Calculated properties

r2SCAN gives a Zn atom (bonded to 4 O; 3.28 Å from the defect) at interstitial H (charge -1; as H on metal; nearest metals Ga at 1.5 Å, Ga at 2.0 Å, Ga at 3.2 Å, Zn at 3.3 Å and Ga at 3.6 Å) in amorphous gallium-zinc oxide (5:1 Ga:Zn) (remark: such values missed their lab check; a learned potential made the glass; usually not the lowest form at this charge; includes a lasting rearrangement of the glass) a QCC C_Q for Zn-67 of -13.7 MHz and an electric field gradient asymmetry parameter of 0.44.
LAK on r2SCAN geometries gives a Zn atom (bonded to 4 O at 1.90 to 2.03 Å) in amorphous gallium-zinc oxide (2:1 Ga:Zn) (non-defective cell, melt-quench realization 1) (remark: such values missed their lab check; a learned potential made the glass) a QCC C_Q for Zn-67 of 32.3 MHz.
LAK on r2SCAN geometries predicts that a Zn atom (neighbours O at 1.94, 1.98, 1.99 and 2.14 Å; nearest metal Zn at 2.78 Å; 3.58 Å from the defect) at an O vacancy (charge +2; the missing O was bonded to 1 In, 1 Ga and 2 Zn; nearest metals Ga at 1.9 Å, In at 2.4 Å, Zn at 2.4 Å, Zn at 2.9 Å and Zn at 3.0 Å) in amorphous 3:1:2 indium-gallium-zinc oxide (remark: such values missed their lab check; a learned potential made the glass; includes a lasting rearrangement of the glass; the sign means little, as η is near 1) has a QCC C_Q for Zn-67 of 24.5 MHz and an electric field gradient asymmetry parameter of 0.93.
r2SCAN predicts that a Zn atom (bonded to 5 O; 3.94 Å from the defect) at an O vacancy holding one H (charge -1; as H on metal; the missing O was bonded to 3 In and 1 Ga; nearest metals In at 2.1 Å, In at 2.3 Å, Ga at 2.4 Å, In at 2.6 Å and Ga at 3.7 Å) in amorphous form of InGaZnO$_{4}$ (remark: such values missed their lab check; a learned potential made the glass; metals trap two of the electrons, and in HSE06 such forms are almost never as stable as charge +1) has a QCC C_Q for Zn-67 of 20.7 MHz and an electric field gradient asymmetry parameter of 0.79.